Crystal, Space group, System, Functional, Remark, Result
SnGeIn4Te8, "C2/m, #12", "2D form, 2 monolayers", HISS, doubtful: this k-mesh is coarse for a metal, electron affinity 4.96 eV
Fe5GaP, "P4/mmm, #123", "Ni_{Fe} (12-fold site), 1 of 20 replaced", DFT-r2SCAN, -, substitution energy -0.07 eV
CoCu5Al, R3m, "(11-20) surface, 5.1 Å film", DFT-PBEsol, -, surface energy 1.78 J/m²
WN2 (tungsten dinitride), "P6422, #181", "(10-11)-oriented surface, 11.9 Å thick film", DFT-HSE06, -, ionization potential 5.15 eV
AgF2, Pbcn, "(010) surface, 5.3 Å film", DFT-PBEsol, -, ionization potential 7.54 eV
BaLaAu4, P6/mmm, "(11-20) surface, 9.5 Å film", DFT-PBEsol, -, surface energy 0.91 J/m²
Nb3Mo4, "R-3, #148", "W_{Nb}, 1 of 12 replaced", rMS-RPBEl, -, density of states within about 0.4 eV of the Fermi level 0.581 states/eV per atom
ZnInNO, "Pmc21, #26", "(010)-oriented surface, 17.4 Å thick film", DFT-HSE06, -, calculated smallest direct gap 1.235 eV
CrGaSe3, "Cmc21, #36", -, PBE0-1/3, -, largest spin moment on one atom 3.194 μB
Pb3Mn3P2TeO14, P321, "N substituting for P, 1 in 4", DD-r²SCANH, not the ground state, calculated widest gap near the Fermi level 4.806 eV; calculated gap between filled and empty levels 4.806 eV; net spin moment of the cell 30 μB; largest spin moment on one atom 4.324 μB
TaV2Pt, Ama2, -, DFT-PBEsol, -, formation energy -0.40 eV per atom
Ba2Ir2SnSi, "P4mm, #99", "Ge_{Sn}, 1 of 4 replaced", DFT (LDA), -, density of states within about 0.4 eV of the Fermi level 0.578 states/eV per atom